compound  system  functional  remark  result
AlN(0001) with OH (θ = 3/4) and H2O (θ = 1/4) coadsorbed on separate top-layer Al atoms  N atom (in C2H8N, which has no bond to the surface; bonded to 2 H and 2 C; donating 2 H bonds to O) of reacted HNMe2 (turned into C2H8N (with H from the slab, with no bond to the surface)), adsorption density 1.00 nm⁻²  HSE06 ΔSCF on r²SCAN+rVV10 geometries  its lab check passed, but had no case like this; the slab has an unscreened polarization field; the surface is metastable, as it has a lower form; the slab's own field lowers the top's lines by roughly 0.55 eV against the substrate's; other products may be lower  core-level N 1s binding energy (from the vacuum level of the adsorbate-free surface, calibrated to one measured line) 406.47 eV; core-level N 1s binding-energy shift (relative to the substrate's own line) 4.58 eV
hydroxylated m-HfO2(-111) with terminal and bridging OH coverages of 2.3 and 2.3 nm⁻²  N atom (in C16H40N4Ta; bonded to C and Ta) of reacted Ta(NtBu)(NEt2)3 (turned into C16H40N4Ta (with H from the slab, on O)), adsorption density 0.57 nm⁻²  HSE06 ΔSCF on r²SCAN+rVV10 geometries  its lab check passed, but had no case like this; other products may be lower  core-level N 1s binding energy (from the vacuum level of the adsorbate-free surface, calibrated to one measured line) 401.42 eV
TaN(100) (cubic, clean, distorted)  N atom (bonded to Ta of the surface) of adsorbed atomic N, adsorption density 0.65 nm⁻²  r²SCAN ΔSCF on r²SCAN+rVV10 geometries  its lab check passed, but had no case like this; the thin slab distorts; the surface is metastable, as it has a lower form; the slab is probably too thin, so it may be 0.4 eV off; a bond of the surface opens  core-level N 1s binding energy (from the Fermi level, calibrated to one measured line) 394.87 eV; core-level N 1s binding-energy shift (relative to the substrate's own line) -3.55 eV; initial-state part of the N 1s shift (relative to the substrate's own line) -3.82 eV; final-state (screening) part of the N 1s shift (relative to the substrate's own line) 0.27 eV
Ge(100)-(2×1) with one OH and one H coadsorbed on each dimer in a non-alternating arrangement along the row  N atom (in C11H24HfN3; bonded to H, 2 C and Hf; donating an H bond to O) of reacted HfCp(NMe2)3 (turned into C11H24HfN3 (with H from the slab, on O)), adsorption density 0.78 nm⁻²  HSE06 ΔSCF on r²SCAN+rVV10 geometries  its lab check passed, but had no case like this; other products may be lower  core-level N 1s binding energy (from the vacuum level of the adsorbate-free surface, calibrated to one measured line) 404.33 eV
(010)-oriented monoclinic HfO2 between two (001)-oriented TiN electrodes  N atom (bonded to 1 N at 1.40 Å and 4 Ti at 1.99 to 2.15 Å; 2.4 Å from the defect's centre; 0.4 Å into the electrode from the electrode's outer plane) at interstitial F (2.3 Å into the electrode from the electrode's outer plane) in a stack  LAK ΔSCF on r²SCAN geometries  atoms' shifts narrowly missed their lab check; one small model of the interface; the stack has a lower, rebuilt form; includes a wider rearrangement of the stack; atoms move off their sites  core-level N 1s binding energy (from the Fermi level, calibrated to one measured line) 397.98 eV; core-level N 1s binding-energy shift (relative to the mean line inside the electrode without the defect) 1.01 eV
amorphous InGaZnO4 bearing 6.9 OH groups per square nanometer  N atom (bonded to 2 C and Ga; accepting an H bond from O) of intact adsorbed Ga(NMe2)3, adsorption density 0.86 nm⁻²  PBEsol ΔSCF on r²SCAN+rVV10 geometries  its lab check passed, but had no case like this; one small patch, and a learned potential made the glass; the surface is metastable, as it has a lower form; a bond of the surface opens  core-level N 1s binding energy (from the vacuum level of the adsorbate-free surface, calibrated to one measured line) 403.49 eV
α-cristobalite SiO2(101) with 4.9 single silanols per nm²  N atom (in C2H6NSb; bonded to 2 C and Sb) of the adsorbed product of the step O-Sb(NMe2)2* + H → O-Sb(NMe2)* + HNMe2 (earlier: Sb(NMe2)3 binds at O-H and loses NMe2 as HNMe2), coverage 0.61 per nm²  r²SCAN ΔSCF on r²SCAN+rVV10 geometries  its lab check passed, but had no case like this; the product may have lower forms; less sure, as electrons probably drifted into a level that the hole pulls down  core-level N 1s binding energy (from the vacuum level of the adsorbate-free surface, calibrated to one measured line) 403.68 eV
pristine TiN (100) facet  surface N atom (bonded to 5 Ti, and to Si of the adsorbate; 0.2 Å above the adsorbate-free surface's top heavy atom) beside the adsorbed product of the step SiH2(NEt2)2 → SiH2(NEt2)* + NEt2*, adsorption density 0.86 nm⁻²  PBEsol ΔSCF on r²SCAN+rVV10 geometries  its lab check passed, but had no case like this; the program warned about the relaxation's electronic state; the product may have lower forms  core-level N 1s binding energy (from the Fermi level, calibrated to one measured line) 397.96 eV; core-level N 1s binding-energy shift (relative to the substrate's own line) 0.53 eV
hydroxylated (001) surface of anatase TiO2 with 4.7 terminal OH groups per nm²  N atom (bonded to 2 C and Hf, and to Ti of the surface) of intact adsorbed HfCp(NMe2)3, adsorption density 0.78 nm⁻²  HSE06 ΔSCF on r²SCAN+rVV10 geometries  its lab check passed, but had no case like this; the real surface's full reconstruction is left out; at best metastable, as a reacted form is lower  core-level N 1s binding energy (from the vacuum level of the adsorbate-free surface, calibrated to one measured line) 403.93 eV
pristine GaAs (110) facet  N atom (bonded to 2 C and Sn, and to Ga of the surface) of intact adsorbed Sn(NMe2)4, adsorption density 0.74 nm⁻²  HSE06 ΔSCF on r²SCAN+rVV10 geometries  its lab check passed, but had no case like this; partly dissociated, with a bond stretched by over 18%  core-level N 1s binding energy (from the vacuum level of the adsorbate-free surface, calibrated to one measured line) 403.78 eV
Si(100)-(2×1) with one NH2 and one H coadsorbed on each dimer in a non-alternating arrangement along the row  N atom (bonded to 2 C and Zr; accepting an H bond from N; one of 4 alike) of intact adsorbed Zr(NMe2)4, adsorption density 0.85 nm⁻²  HSE06 ΔSCF on r²SCAN+rVV10 geometries  its lab check passed, but had no case like this  core-level N 1s binding energy (from the vacuum level of the adsorbate-free surface, calibrated to one measured line) 401.59 eV
clean NiSi(010) (Pnma setting, b the shortest axis)  N atom (in C6H18N3Sn; bonded to 2 C and Sn, and to Si of the surface; N-C 1.49 Å, N-Sn 2.30 Å, N-surface Si 1.89 Å) of reacted Sn(NMe2)4 (split into C6H18N3Sn (on Ni and Si) and C2H6N (on Si)), adsorption density 0.44 nm⁻²  PBEsol ΔSCF on r²SCAN+rVV10 geometries  its lab check passed, but had no case like this; the thin slab distorts; the surface is metastable, as it has a lower form; other products may be lower  core-level N 1s binding energy (from the Fermi level, calibrated to one measured line) 399.55 eV